DFT results

PBEsol on r2SCAN+rVV10 geometries gives a substrate-free Hf₀.₅Zr₀.₅O₂ film 6 cation layers thick, cut parallel to the (001) plane of the antipolar Pbca crystal (layered order with alternate Hf and Zr planes, 10.0 × 5.2 × 5.1 Å reference cell for indices, -3% biaxial lattice strain, no surface passivation) (remark: not checked against measurements; it may have no barrier to the lower form; only metastable) a γ_surf (mean of both faces, relative to the equally strained crystal) of 1.76 J/m², a ΔE vs. unstrained bulk m-phase (P21/c) of 579.4 meV per cation and an unsigned vacuum potential jump ΔV_vac between opposite faces of 0.00 eV.

optB88-vdW//rev-vdW-DF2 gives the reaction Rh(acac)(cod)* + O* → Rh(acac)* + cyclo[CH(O)CH2CH2CHCHCH2CH2CH]* on Rh(111) precovered with 5.1 O per nm² (1.57 nm² cell, acac: acetylacetonate, cod: 1,5-cyclooctadiene) (remark: the same calculation in rev-vdW-DF2 missed its lab check on clean surfaces' barriers; the barrier may be far too high, as the path may not begin at the reactant's lowest pose; the path may rise further; only an estimate, as no saddle converged) an activation energy relative to the separately adsorbed reactants of 3.01 eV.

HSE06-D3//r2SCAN+rVV10 predicts that O₃ on β-Si₃N₄(0001) with 6.0 H atoms bonded to surface Si and 6.0 NH groups per nm² (not dissociated, surface concentration 0.67E14 cm-2) (remark: not checked against measurements; the gap nearly closes, so it's sensitive to the cell and method; at best metastable, as a reacted form is lower in r2SCAN+rVV10) has an E_ads (negative for stable adsorption) of -0.21 eV.

HSE06-D3(BJ)//r2SCAN+rVV10 predicts that the ligand transfer F* + B(CH3)3 → CH3* + BF(CH3)2, which hands CH3 to a top Al atom (originally bonded to 3 O and 3 F) on fluorinated α-Al₂O₃(0001) with 15.3 F/nm² (in-plane supercell area: 1.37 nm2) (remark: not checked against measurements; a surface atom is also pulled from its site; the product has a lower form) has a ΔE_rxn (separated reactants → separated products) of 2.59 eV and an E_des of the gaseous product of 0.59 eV.

optB88-vdW//rev-vdW-DF2 predicts that CH₃CH₂I* → CH₃CHI* + H* on Ru(0001) already carrying 5.9 × 10¹⁴ Cl adatoms/cm² (periodic surface cell of 1.02 square nanometres) (remark: the same calculation in rev-vdW-DF2 missed its lab check on clean surfaces' barriers; the barrier may be too high, as the path starts above the reactants' lowest state; the clean surface's value is doubtful) has a ΔETS relative to the clean surface (gas-phase reference for both) of 0.98 eV.

r2SCAN+rVV10 predicts that one chlorine atom on suspended monolayer 1H-MoS₂ with a single top-side sulfur vacancy (from-above landing site) has a highest harmonic vibrational frequency of the guest (sheet fixed) of 267 cm-1, a harmonic vib. freq. of the guest (2nd highest, frozen host) of 257 cm-1 and a 3rd highest harmonic wavenumber of the guest with the sheet frozen of 178 cm-1.

HSE06 predicts that a Mn dopant on an Al site in aluminum nitride (charge -1, spin 5/2, about C3v symmetry, nucleus: Mn with 4 N at 2.06 to 2.08 Å, part of the defect and with the most spin) (remark: not checked against measurements) has an e²Qq/h (⁵⁵Mn) of 6.03 MHz and an electric field gradient asymmetry parameter of 0.00.

r2SCAN+rVV10 predicts that an unsupported thin film of zincblende GaN (F-43m) cut parallel to (110), 10 cation layers thick (indexed using lattice parameters 4.5, 4.5 and 4.5 Å, 2×2 simulation cell, 3 HF per 57 Å² added to each of the two surfaces) (remark: not checked against measurements) has an effective coordination number (ECN) in cation layer 1 from the surface, top and bottom averaged of 3.7, an effective coordination number (ECN) in cation layer 2 from the surface, top and bottom averaged of 4.0, an effective coordination number (ECN) in cation layer 3 from the surface, top and bottom averaged of 4.0, an effective coordination number (ECN) in cation layer 4 from the surface, top and bottom averaged of 4.0 and an effective coordination number (ECN) in cation layer 5 from the surface, top and bottom averaged of 4.0.

r2SCAN-D4//ωB97X-D3(BJ) predicts that the gas-phase dissociative electron attachment e⁻ + PdMe2(PMe3) → PdMe2⁻ + PMe3 (remark: not checked against measurements) has a 0 K thermochemical limit for the reaction of 0.87 eV.

HSE06 gives titanium in place of silicon close to where SiO₂ meets the polar surfaces of the 4H polytype of SiC (C-coordinated site (CN = 4) in 4H-SiC, d = 1.3 Å from interface 2, (0001̄) C face in contact with SiO₂) (remark: one site in one model; a metastable level) a 0/-1 trap level above the valence band edge of 4H-SiC of 3.01 eV, an E_CBM − ε(0/-1) in 4H-SiC of 0.12 eV, an ε(0/-1) − E_VBM, a-SiO₂ of 5.38 eV and a (0/-1) charge transition level below the CBM of amorphous SiO₂ of 2.09 eV.

DD-PBE0 on r2SCAN+rVV10 geometries gives BaTiO₃ perovskite (2 Nd_Ba + 1 Ba vacancy per 8 f.u.) (lowest-energy configuration found, relaxed to zero stress, space group P4mm) (remark: not checked against measurements; 4f levels left out) a calculated E_gap of 3.42 eV.

r2SCAN with half a core hole predicts that an O atom (neighbours Ga at 1.86 Å (which has 4 O), Ga at 1.92 Å (4 O), Ga at 1.95 Å (5 O)) in amorphous InGaO_x (In/Ga = 2/1) (quenched, defect-free, sample ID 1, 1 eV broadening applied, energy calibrant: measured ZnO peak) (remark: such values missed their lab check; a learned potential made the glass) has an O K-edge absorption threshold (taken at a cross-section of 0.25 Mb) of 533.15 eV, an intensity-weighted mean energy of the O K-edge absorption (528–548 eV) of 539.06 eV, an oxygen K-edge absorption peak energy (1st of 3 peaks) of 535.7 eV, a photon energy of O K-edge absorption peak 2 of 3 of 537.5 eV and an O K-edge XANES peak position (peak 3 of 3) of 540.1 eV.

LAK on r2SCAN geometries gives a Zn atom (bonded to 4 O; 2.35 Å from the defect) at interstitial H (charge -1; as H on metal; nearest metals In at 1.8 Å, In at 2.1 Å, Zn at 2.2 Å, Zn at 2.4 Å and Zn at 3.2 Å) in amorphous mixed oxide of indium, gallium and zinc in the atomic proportions 1:1:4 (remark: such values missed their lab check; a learned potential made the glass; usually not the lowest form at this charge) a ⁶⁷Zn C_Q of -19.0 MHz.

PBEsol ΔSCF on r2SCAN+rVV10 geometries predicts that an Al atom (in C2H6Al; bonded to 2 C, and to 2 P of the surface) of the adsorbed product of the step AlMe3 → AlMe2* + Me* on pristine InP(110) (areal coverage of 0.68 per square nanometer) (remark: its lab check passed, but had no case like this; its calibration, in a metal, may not carry over; the product may have lower forms) has a BE(Al 2p3/2) relative to E_vac of the surface prior to adsorption (single-line experimental calibration) of 77.88 eV.

r2SCAN+rVV10 predicts that a bilayer of α-In2Se3-type Al2Te3 (fourfold side up) on α-In2Se3-type Al2Te3 (fourfold side down) sliding from AbBcA BcAaB to AbBcA CaBbC stacking (stacking listed bottom to top, anions in uppercase) (remark: not checked against measurements) has a lattice constant set equal to that of the freestanding monolayer of 4.085 angstrom, an absolute electrostatic potential step across an isolated α-In₂Se₃-type Al₂Te₃ layer on this lattice of 1.431 V, an interlayer binding energy (in AbBcA BcAaB stacking) of 16.04 meV/Å² and a peak interlayer shear stress (out of AbBcA BcAaB stacking) of 309 MPa.

PBEsol + non-self-consistent spin-orbit coupling on rescaled r2SCAN geometries predicts that an unsupported nanowire of diameter 1.3 nm with its axis along [100], made of hafnium disilicide in Cmcm, no. 63 (30 atoms per unit cell, composition Hf₁₀Si₂₀, T = 300 K, transport along the wire axis) (remark: not checked against measurements; partly reconstructed from the ideal cut) has a conductance in the ballistic limit of 3.97 G₀, a ballistic conductance per unit cross-sectional area of 0.234 ×10¹⁵ S/m², a (G_bal/A)/(G_bal/A)_bulk of 0.635 and an electrical conductivity normalized to the bulk value for the same constant relaxation time of 0.238.

DD-RSH-CAM predicts that Si on Al's site in Ga7AlAs8 in F-43m (an ordered alloy) (remark: spin-orbit coupling matters here, and is left out; a less sure level; may be too deep; this method missed its lab check) has a (+/0) CTL above the VBM of 1.70 eV and a (+/0) CTL below the CBM of 0.01 eV.

ωB97M-V/SMD//B3LYP-D4 gives the aqueous cleavage of the Ge-O bond of Ge(GeH3)3-OGeH3 (a cluster model of germanium's native oxide) by acid hydrolysis with H3O⁺ (3 additional explicit water molecules, 1 M etchant, associative mechanism) (remark: this method missed its lab check; rough, as its top isn't a saddle) a Δ‡G at 25 °C (greatest increase from the reactants or any preceding local minimum) of 29.4 kJ/mol, a per-bond log10 TST rate (rate in s⁻¹) for 1 M etchant at T = 25 °C of 7.6 and a decimal logarithm of the second-order Eyring rate coefficient per bond in dm³ mol⁻¹ s⁻¹ at 25 °C and infinite dilution of 7.6.

r2SCAN gives an O atom (bonded to 4 In; 2.85 Å from the defect) at an O vacancy holding one H (charge +1; as H on metal; the missing O was bonded to 3 In; nearest metals In at 2.1 Å, In at 2.3 Å, In at 2.5 Å, In at 3.1 Å and In at 3.2 Å) in amorphous mixed oxide of indium, gallium and zinc in the atomic proportions 4:1:1 (remark: such values missed their lab check; a learned potential made the glass) an electric quadrupole coupling constant C_Q of the O-17 nucleus of 2.19 MHz and a quadrupolar asymmetry parameter ηQ of 0.81.

PBE0-D3(BJ)/SMD//B3LYP-D4 gives the reaction producing Al(OH)₂(NH₂)(H₂O) plus AlF(OH)₂(H₂O) from Al(OH)₂(NHAlF(OH)(H₂O))(H₂O) and H₂O in aqueous medium (pure water as a continuum only, non-dissociated solutes at 1 mol/L) (remark: checked against only a few measurements) a ΔG_rxn at 25 °C of -24.3 kJ/mol.

r2SCAN gives S on Si's site next to interstitial Cl in diamond cubic Si in Fd-3m (in its lowest form at each charge) a (+/0) CTL above the VBM of 0.63 eV, a rate of change with pressure of ET − EV for the (+1/0) level of 17 meV/GPa and a pressure coefficient of EC − ε(+1/0) of -35 meV/GPa.

HSE06 predicts that Hf replacing Si near the interface of (100)-oriented orthorhombic Hf₀.₅Zr₀.₅O₂ on amorphous SiO₂ (1.0 Å from interface 2 in a-SiO₂, coordinated by 5 O) (remark: one site in one model) has a net spin polarization N↑ − N↓ in charge state +2 of 0.00 Bohr magnetons, a closest-neighbor bond length of the Hf atom, to O, charge state +2 of 1.983 angstrom and a partial charge of the hafnium atom from intrinsic atomic orbitals, charge state +2 of 1.61 e.

r2SCAN on r2SCAN+rVV10 geometries gives a surface Ta atom (bonded to 10 Ta, and to Zn of the adsorbate; level with the adsorbate-free surface's top heavy atom; one of 3 alike) beside reacted ZnEt2 (split into C2H5Zn (on Ta) and C2H5 (on Ta)) on clean Ta(110) surface (areal coverage of 0.81 per square nanometer) (remark: other products may be lower) a ground-state q_Bader(Ta) of -0.04 e, a QTAIM charge of Ta in the presence of the core hole, including the hole's charge of -0.76 e and an initial-state Ta 4f7/2 CLS range over like atoms (max − min) of 0.06 eV.

r2SCAN-D4//ωB97X-D3(BJ) gives the reactant complex of the gas-phase silylation Cu(acac)2 + SiH2Cl2 → Cu(SiHCl2)(acac) + Hacac (doublet; Hacac: acetylacetone (enol), acac: acetylacetonate) (remark: not checked against measurements) an enthalpy change from the free reactants at 298 K of -23.7 kJ/mol.